Calculated properties

N57.14Si42.86 glass, interstitial C atom, mean over sites | hybrid DFT (HSE06) (remark: this method missed its lab check in oxides; a learned potential made the glass) | vertical level above valence band (charge +2 to +1): 2.86 eV | vertical level below conduction band (charge +2 to +1): 1.37 eV | vertical level above valence band (charge +1 to 0): 2.72 eV | vertical level below conduction band (charge +1 to 0): 1.50 eV | vertical level above valence band (charge 0 to +1): 0.15 eV | vertical level below conduction band (charge 0 to +1): 4.01 eV
O66.67Hf16.67Si16.67 glass, Ni-on-Hf substitution, mean over sites | hybrid DFT (HSE06) (remark: this method missed its lab check; a learned potential made the glass; often inside a band) | vertical level above valence band (charge -2 to -3): 6.66 eV | vertical level below conduction band (charge -2 to -3): -0.72 eV
amorphous Ta2O5, interstitial Ag, mean over sites | hybrid DFT (HSE06) (remark: this method missed its lab check; a learned potential made the glass; only 1 of 6 sites gave a value) | vertical level above valence band (charge +3 to +2): 1.70 eV | vertical level below conduction band (charge +3 to +2): 3.17 eV
O66.67Si33.33 glass, interstitial Ni atom, mean over sites | hybrid DFT (HSE06) (remark: this method missed its lab check; a learned potential made the glass; HSE06 spreads holes too much in silica) | vertical level above valence band (charge +1 to 0): 7.04 eV | vertical level below conduction band (charge +1 to 0): 0.46 eV
amorphous LaAlO3, Se on Al's site, mean over sites | hybrid DFT (HSE06) (remark: this method missed its lab check; a learned potential made the glass; only 1 of 6 sites gave a value) | vertical level above valence band (charge +2 to +3): -0.66 eV | vertical level below conduction band (charge +2 to +3): 6.04 eV
Al42.86O42.86N14.29 glass, interstitial Ag atom, mean over sites | hybrid DFT (HSE06) (remark: this method missed its lab check in oxides; a learned potential made the glass) | vertical level above valence band (charge 0 to +1): 2.44 eV | vertical level below conduction band (charge 0 to +1): 2.13 eV | vertical level above valence band (charge 0 to -1): 4.74 eV | vertical level below conduction band (charge 0 to -1): -0.04 eV | vertical level above valence band (charge -1 to 0): 2.10 eV | vertical level below conduction band (charge -1 to 0): 2.47 eV
O60Zn20Sn20 glass, Mn-on-Sn substitution, mean over sites | hybrid DFT (HSE06) (remark: this method missed its lab check; a learned potential made the glass; only 3 of 6 sites gave a value) | vertical level above valence band (charge +1 to 0): 2.14 eV | vertical level below conduction band (charge +1 to 0): 0.40 eV
O60La40 glass, interstitial Ni atom, mean over sites | hybrid DFT (HSE06) (remark: this method missed its lab check; a learned potential made the glass) | vertical level above valence band (charge 0 to +1): 2.31 eV | vertical level below conduction band (charge 0 to +1): 2.46 eV
O45.45Hf18.18Si18.18N18.18 glass, interstitial Ag atom, mean over sites | hybrid DFT (HSE06) (remark: this method missed its lab check in oxides; a learned potential made the glass; only 2 of 6 sites gave a value) | vertical level above valence band (charge +2 to +3): -1.00 eV
O66.67Ti33.33 glass, interstitial C atom, mean over sites | hybrid DFT (HSE06) (remark: this method missed its lab check; a learned potential made the glass; only 1 of 6 sites gave a value) | vertical level above valence band (charge -1 to -2): 4.37 eV | vertical level below conduction band (charge -1 to -2): -0.10 eV | vertical level above valence band (charge -4 to -3): 2.14 eV | vertical level below conduction band (charge -4 to -3): 2.13 eV
amorphous Si4O5N2, C on N's site, mean over sites | hybrid DFT (HSE06) (remark: this method missed its lab check in oxides; a learned potential made the glass; HSE06 spreads holes too much in silica; only 3 of 6 sites gave a value) | vertical level above valence band (charge +2 to +1): 2.58 eV | vertical level below conduction band (charge +2 to +1): 2.99 eV
Si40N40O20 glass, Pd-on-Si substitution, mean over sites | hybrid DFT (HSE06) (remark: this method missed its lab check in oxides; a learned potential made the glass) | vertical level above valence band (charge +1 to 0): 1.54 eV | vertical level below conduction band (charge +1 to 0): 3.27 eV | vertical level above valence band (charge 0 to -1): 3.22 eV | vertical level below conduction band (charge 0 to -1): 1.59 eV